First-principles data

amorphous In-Ga-Zn oxide (In:Ga:Zn = 5:1:6), In atom (bonded to 5 O at 2.08 to 2.17 Å), defect-free, quenched sample 4
functional: LAK on r2SCAN geometries
remark: such values missed their lab check, which had only other elements; a learned potential made the glass
quadrupole coupling C_Q of ¹¹⁵In: 116 MHz

amorphous oxide of In and Ga in the atomic ratio 2:1, In atom (bonded to 5 O; to 4 O without the defect; 3.46 Å from the defect) at interstitial H (charge -1; as H on metal; nearest metals In at 1.9 Å, In at 2.0 Å, In at 2.4 Å, Ga at 2.7 Å and Ga at 3.2 Å)
functional: HSE06 on r2SCAN geometries
remark: such values missed their lab check, which had only other elements; a learned potential made the glass; usually not the lowest form at this charge
quadrupole coupling C_Q of ¹¹⁵In: -270 MHz

a-InGaZnO₄, In atom (bonded to 5 O; 1.90 Å from the defect) at an O vacancy (charge +2; the missing O was bonded to 2 In and 1 Zn; nearest metals In at 1.9 Å, In at 2.3 Å, Zn at 2.4 Å, Ga at 3.4 Å and Ga at 3.5 Å)
functional: LAK on r2SCAN geometries
remark: such values missed their lab check, which had only other elements; a learned potential made the glass; includes a lasting rearrangement of the glass
quadrupole coupling C_Q of ¹¹⁵In: -365 MHz

amorphous 3:1:1 indium-gallium-zinc oxide, In atom (bonded to 6 O at 2.07 to 2.36 Å), defect-free, quenched sample 2
functional: HSE06 on r2SCAN geometries
remark: such values missed their lab check, which had only other elements; a learned potential made the glass
quadrupole coupling C_Q of ¹¹⁵In: 217 MHz

amorphous oxide of In and Ga in the atomic ratio 3:1, In atom (bonded to 5 O; 3.95 Å from the defect) at an O vacancy (charge 0; the missing O was bonded to 3 In; nearest metals In at 1.7 Å, In at 2.0 Å, In at 2.1 Å, In at 3.7 Å and In at 3.7 Å)
functional: LAK on r2SCAN geometries
remark: such values missed their lab check, which had only other elements; a learned potential made the glass; the structure isn't a minimum in HSE06; it may ionize in a larger cell
quadrupole coupling C_Q of ¹¹⁵In: 178 MHz

amorphous 2:1:3 indium-gallium-zinc oxide, In atom (bonded to 5 O; 3.78 Å from the defect) at an O vacancy (charge 0; the missing O was bonded to 2 In and 2 Zn; nearest metals Zn at 1.6 Å, In at 1.7 Å, In at 2.4 Å, Zn at 2.4 Å and Zn at 3.7 Å)
functional: LAK on r2SCAN geometries
remark: such values missed their lab check, which had only other elements; a learned potential made the glass
quadrupole coupling C_Q of ¹¹⁵In: -266 MHz

amorphous oxide of In and Ga in the atomic ratio 1:1, In atom (bonded to 7 O; 3.31 Å from the defect) at an O vacancy (charge +2; the missing O was bonded to 3 In; nearest metals In at 1.9 Å, In at 2.3 Å, In at 2.4 Å, In at 3.1 Å and Ga at 3.2 Å)
functional: DFT (r2SCAN)
remark: such values missed their lab check, which had only other elements; a learned potential made the glass
quadrupole coupling C_Q of ¹¹⁵In: -118 MHz
field-gradient asymmetry η: 0.51

amorphous In-Ga-Zn oxide (In:Ga:Zn = 1:1:4), In atom (bonded to 5 O; 2.56 Å from the defect) at interstitial H (charge +1; as a hydroxyl; nearest metals Zn at 2.3 Å, Ga at 2.5 Å, Zn at 2.5 Å, In at 2.6 Å and Zn at 2.9 Å)
functional: LAK on r2SCAN geometries
remark: such values missed their lab check, which had only other elements; a learned potential made the glass; includes a lasting rearrangement of the glass
quadrupole coupling C_Q of ¹¹⁵In: 92 MHz

amorphous 10:1:1 indium-gallium-zinc oxide, In atom (bonded to 6 O; 2.63 Å from the defect) at interstitial H (charge -1; as a hydroxyl; nearest metals In at 2.6 Å, In at 2.7 Å, In at 2.7 Å, In at 2.8 Å and In at 2.9 Å)
functional: LAK on r2SCAN geometries
remark: such values missed their lab check, which had only other elements; a learned potential made the glass; it may ionize in a larger cell; metals trap two of the electrons, and in HSE06 such forms are almost never as stable as charge +1
quadrupole coupling C_Q of ¹¹⁵In: 76 MHz

amorphous 1:1:2 indium-gallium-zinc oxide, In atom (with a share of the trapped electrons; neighbours O at 2.20, 2.24, 2.27 and 2.33 Å; nearest metal Zn at 2.77 Å; 1.72 Å from the defect) at an O vacancy (charge 0; the missing O was bonded to 2 In and 2 Zn; nearest metals Zn at 1.7 Å, In at 1.7 Å, In at 2.3 Å, Zn at 3.0 Å and Ga at 3.5 Å)
functional: HSE06 on r2SCAN geometries
remark: such values missed their lab check, which had only other elements; a learned potential made the glass; the structure isn't a minimum in HSE06; the sign means little, as η is near 1
quadrupole coupling C_Q of ¹¹⁵In: 211 MHz
field-gradient asymmetry η: 0.86

amorphous In2O3, In atom (bonded to 5 O at 1.97 to 2.38 Å), defect-free, quenched sample 4
functional: DFT (r2SCAN)
remark: such values missed their lab check, which had only other elements; a learned potential made the glass
quadrupole coupling C_Q of ¹¹⁵In: -392 MHz
field-gradient asymmetry η: 0.44

amorphous In-Zn oxide (In:Zn = 2:1), In atom (bonded to 5 O; 3.59 Å from the defect) at interstitial H (charge -1; as H on metal; nearest metals In at 1.9 Å, In at 2.1 Å, In at 3.6 Å, In at 3.7 Å and In at 3.8 Å)
functional: HSE06 on r2SCAN geometries
remark: such values missed their lab check, which had only other elements; a learned potential made the glass; usually not the lowest form at this charge
quadrupole coupling C_Q of ¹¹⁵In: 269 MHz

amorphous In-Ga-Zn oxide (In:Ga:Zn = 4:1:1), In atom (bonded to 5 O at 2.05 to 2.31 Å), defect-free, quenched sample 1
functional: r2SCAN with semicore states
remark: such values missed their lab check, which had only other elements; a learned potential made the glass
quadrupole coupling C_Q of ¹¹⁵In: 253 MHz

amorphous In-Ga-Zn oxide (In:Ga:Zn = 1:4:1), In atom (bonded to 5 O at 2.09 to 2.25 Å), defect-free, quenched sample 1
functional: HSE06 on r2SCAN geometries
remark: such values missed their lab check, which had only other elements; a learned potential made the glass; the sign means little, as η is near 1
quadrupole coupling C_Q of ¹¹⁵In: -259 MHz

amorphous In-Ga-Zn oxide (In:Ga:Zn = 1:2:1), In atom (bonded to 5 O at 2.15 to 2.18 Å), defect-free, quenched sample 4
functional: HSE06 on r2SCAN geometries
remark: such values missed their lab check, which had only other elements; a learned potential made the glass
quadrupole coupling C_Q of ¹¹⁵In: 251 MHz

amorphous oxide of In and Zn in the atomic ratio 5:1, In atom (neighbours O at 1.97, 2.00, 2.03 and 2.22 Å; nearest metal In at 3.00 Å; 2.42 Å from the defect) at an O vacancy (charge +2; the missing O was bonded to 1 In and 2 Zn; nearest metals In at 2.4 Å, Zn at 2.4 Å, Zn at 2.7 Å, In at 3.6 Å and In at 3.7 Å)
functional: DFT (r2SCAN)
remark: such values missed their lab check, which had only other elements; a learned potential made the glass
quadrupole coupling C_Q of ¹¹⁵In: 498 MHz
field-gradient asymmetry η: 0.71

amorphous 4:2:3 indium-gallium-zinc oxide, In atom (bonded to 5 O; 3.26 Å from the defect) at an O vacancy holding two H (charge 0; as two H on metals; the missing O was bonded to 3 In; nearest metals In at 1.9 Å, In at 2.2 Å, In at 2.3 Å, Zn at 2.9 Å and Zn at 3.2 Å)
functional: DFT (r2SCAN)
remark: such values missed their lab check, which had only other elements; a learned potential made the glass
quadrupole coupling C_Q of ¹¹⁵In: -87 MHz
field-gradient asymmetry η: 0.71

amorphous In-Ga-Zn oxide (In:Ga:Zn = 3:1:2), In atom (bonded to 6 O at 2.13 to 2.32 Å), defect-free, quenched sample 1
functional: DFT (r2SCAN)
remark: such values missed their lab check, which had only other elements; a learned potential made the glass; the sign means little, as η is near 1
quadrupole coupling C_Q of ¹¹⁵In: 83 MHz
field-gradient asymmetry η: 0.99

amorphous 1:3:6 indium-gallium-zinc oxide, In atom (neighbours O at 2.06, 2.07, 2.13, 2.28 and 2.62 Å; nearest metal Zn at 3.10 Å; 2.89 Å from the defect) at interstitial H (charge +1; as a hydroxyl; nearest metals Zn at 2.4 Å, Zn at 2.5 Å, Zn at 2.7 Å, Ga at 2.9 Å and In at 2.9 Å)
functional: LAK on r2SCAN geometries
remark: such values missed their lab check, which had only other elements; a learned potential made the glass; the sign means little, as η is near 1
quadrupole coupling C_Q of ¹¹⁵In: -355 MHz
field-gradient asymmetry η: 0.90

amorphous 1:3:2 indium-gallium-zinc oxide, In atom (bonded to 5 O; 3.28 Å from the defect) at interstitial H (charge +1; as a hydroxyl; nearest metals Ga at 2.5 Å, Ga at 2.6 Å, In at 2.9 Å, In at 3.3 Å and Zn at 3.5 Å)
functional: DFT (r2SCAN)
remark: such values missed their lab check, which had only other elements; a learned potential made the glass; the sign means little, as η is near 1
quadrupole coupling C_Q of ¹¹⁵In: 213 MHz
field-gradient asymmetry η: 0.93

amorphous oxide of In and Zn in the atomic ratio 1:3, In atom (bonded to 5 O; 3.95 Å from the defect) at interstitial H (charge -1; as H on metal; nearest metals Zn at 1.7 Å, Zn at 1.8 Å, In at 2.7 Å, Zn at 2.7 Å and Zn at 2.9 Å)
functional: DFT (r2SCAN)
remark: such values missed their lab check, which had only other elements; a learned potential made the glass; usually not the lowest form at this charge
quadrupole coupling C_Q of ¹¹⁵In: -176 MHz
field-gradient asymmetry η: 0.44